Calculated properties

Sr-Pt-Al compound Sr₂PtAl (#160) / DFT-PBEsol / DOS near EF (about ±0.2 eV): 0.827 states/eV per atom / mean carrier speed at the Fermi energy: 4.082 10⁵ m/s / G_VRH: 6.62 GPa / Hill-averaged Young's modulus: 18.31 GPa / C11: 51.34 GPa / C12: 37.98 GPa
VFeP (vanadium iron phosphide) (#194) / PBEsol+SOC / DOS near EF (about ±0.2 eV): 1.108 states/eV per atom
Ti₂InC (titanium indium carbide) (#194), -1.5% uniaxial strain along [0001] / DFT-r2SCAN / DOS near EF (about ±0.2 eV): 0.291 states/eV per atom / elastic strain energy: 2.719 meV atom⁻¹ / applied uniaxial stress (σ > 0 for tension): -3.868 GPa
NiZnSi (nickel zinc silicide) (#74) / DFT-HSE06 / DOS near EF (about ±0.2 eV): 0.366 states/eV per atom
TaSi₂ (tantalum disilicide) (#63), on the lattice of ZrSi2 / DFT-HSE06 / DOS near EF (about ±0.2 eV): 0.358 states/eV per atom
La₂GaGe (lanthanum gallium germanide) (#225) / HISS+SOC / DOS near EF (about ±0.2 eV): 0.517 states/eV per atom / mean carrier speed at the Fermi energy: 5.666 10⁵ m/s
Y-Hf-Ga compound YHfGa₆ (#123) / DFT (LDA) (remark: doubtful) / DOS near EF (about ±0.2 eV): 0.257 states/eV per atom
MgYZnGe2 (P3m1) / WC / DOS near EF (about ±0.2 eV): 0.412 states/eV per atom